Computed values

Crystal & Space group & Case & Theory & Remark & Result \\
\hline
NdTeSe & P4/nmm, no. 129 & - & HSE06 & 4f levels left out & calculated band gap 0.00 eV \\
SrCu₃O₄ & Pm-3n, no. 223 & element: Sr & harmonic phonons in HSE06 (with PBEsol+U's Born charges) & - & root-mean-square displacement of Sr along one axis at 0 K by HSE06 0.0339 Å; root-mean-square displacement of Sr along one axis at 298 K by HSE06 0.06 Å \\
V₅C₂ & C2/c, no. 15 & - & r2SCAN & - & phonon-limited resistivity at 300 K along the best direction in r2SCAN 47.09 μΩ cm \\
Mg₃BiSb₅ & I2₁2₁2₁, no. 24 & temperature: 900, bands: hse06 & Boltzmann transport at a constant relaxation time (r²SCAN's bands fitted to HSE06's, with spin-orbit coupling) & - & Seebeck coefficient without doping at 900 K -313 μV/K \\
Lu₅CN₄ & I4/m, no. 87 & - & r2SCAN & - & spin polarisation of the current, negative for the minority spin 0.00 %; lowest plasma frequency of any direction 2.52 eV; highest plasma frequency of any direction 4.26 eV; resistivity times mean free path 22.4 10⁻¹⁶ Ω m²; resistivity times mean free path, along the best axis 12.6 10⁻¹⁶ Ω m²; resistivity times mean free path, along the worst axis 36.9 10⁻¹⁶ Ω m² \\
TlTaO₃ & P4₁2₁2, no. 92 & - & r2SCAN & - & net moment 0.00 μB per atom \\
Y₅ZrN₄F₄ & P2/m, no. 10 & - & r²SCAN+D4 & - & least plasma energy over polarisations 0.51 eV; ratio of the second-greatest to the greatest of the three principal plasma energies 0.95; share of sunlight that a flat surface absorbs 46 % \\
Na₆Cu₃ZrTi₂O₁₂ & C2/m, no. 12 & - & r2SCAN & - & bulk modulus 107 GPa \\